First-principles data

DFT-PBEsol gives a (110) slab of Pd₄SiP (No. 141) (thickness t = 4.0 Å) a DOS within ~0.2 eV of E_F of 0.517 states/eV per atom.